HfGeSe (P4/nmm), (100) slab, 11.1 Å film; PBEsol; WF 4.34 eV
cerium antimonide (Fm-3m), (110) slab, 13.3 Å film; PBEsol; WF 3.34 eV
Ba2AuSi (R3m), (11-20) slab, 6.7 Å film; r2SCAN; WF 2.40 eV
HfPdNiAl (P-3m1), (11-20) slab, 10.4 Å film; PBEsol; WF 4.46 eV
AuCu3Sn4 (P-3m1), (10-10) slab, 3.6 Å film; r2SCAN; WF 4.48 eV
TbIr2B2 (Fddd), (010) surface, 4.6 Å film; PBEsol; WF 4.47 eV
Hf3BSe3 (P21/m), (010) surface, 7.1 Å film; r2SCAN; WF 4.27 eV
Co6Pd (I4/mmm), (100) slab, 5.1 Å film; PBEsol (remark: doubtful: the cells may differ in a second way, such as a distortion that only some of them made, so their differences needn't come from the stated change); WF 4.59 eV
MgNbPt2 (P4/mmm), (110) slab, 4.0 Å film; MS-PBEl; WF 4.25 eV
Ag8Al (I4/mmm), (100) slab, 12.8 Å film; r2SCAN; WF 4.13 eV
Hf3Cu4Si2 (P-62m), (10-10) slab, 16.2 Å film; r²SCAN+SOC; WF 3.51 eV
ZrPtGa2 (Pnma), (001) slab, 9.8 Å film; HSE06; WF 4.03 eV